monoclinic Zr2Mo2C3 in C2/m, #12; DFT (r2SCAN); bulk elastic modulus 217 GPa
tetragonal BaGa2Si4Te12 in I422, #97; DFT-PBEsol; bulk elastic modulus 15 GPa
Sr3AlSb3 in Cmce; r2SCAN+rVV10; bulk elastic modulus 39 GPa [experimental value: bulk modulus 34.2 GPa (speed of sound)]
orthorhombic CsLaCdTe3 in Cmcm, #63; DFT (r2SCAN); bulk elastic modulus 17 GPa
cubic LiMgCu4 in F-43m, #216; DFT-PBEsol; bulk elastic modulus 97 GPa
hexagonal SrZnGe in P63/mmc, #194; DFT (r2SCAN); bulk elastic modulus 51 GPa
cubic Ce6TaN8 in Fm-3m, #225; DFT (r2SCAN); bulk elastic modulus 123 GPa
rhombohedral Lu2Y2ScGe3 in R-3m, #166; DFT (r2SCAN); bulk elastic modulus 80 GPa
orthorhombic Mo3N in Amm2, #38; DFT (r2SCAN); bulk elastic modulus 303 GPa
ReN2H in P3m1; r2SCAN+rVV10; bulk elastic modulus 179 GPa
hexagonal RbTa3Mo6Si18N36 in P-6m2, #187; DFT (r2SCAN); bulk elastic modulus 76 GPa
tetragonal Sc4CO3 in I4/mmm, #139; DFT (r2SCAN); bulk elastic modulus 186 GPa
Sc2Hf3GeSe10 in P-1; DFT (r2SCAN); bulk elastic modulus 36 GPa
monoclinic LiHoO2 in P21/c, #14; DFT (r2SCAN); bulk elastic modulus 117 GPa
triclinic Co5Ir2Pd8 in P-1, #2; DFT (r2SCAN); bulk elastic modulus 196 GPa
Zn2SnGe2O8 in C2/c; DFT (r2SCAN); bulk elastic modulus 149 GPa
orthorhombic Hf3Co2CuInSb2 in Imm2, #44; DFT (r2SCAN); bulk elastic modulus 137 GPa
Cs7InAs8S16 in P1; r2SCAN+rVV10; bulk elastic modulus 17 GPa
rhombohedral AgCu3I4 in R3m, #160; DFT (r2SCAN); bulk elastic modulus 39 GPa
rhombohedral V3(PO4)2 in R-3m, #166; r2SCAN+U; bulk elastic modulus 159 GPa
hexagonal Hf3Ti2Si3 in P63/mcm, #193; DFT (r2SCAN); bulk elastic modulus 150 GPa
Ca2BeZn3P4 in C2/m; DFT (r2SCAN); bulk elastic modulus 77 GPa
trigonal W18MoNS34 in P3m1, #156; r2SCAN+rVV10; bulk elastic modulus 63 GPa
rhombohedral Ag4GaTa3O12 in R-3, #148; DFT (r2SCAN); bulk elastic modulus 205 GPa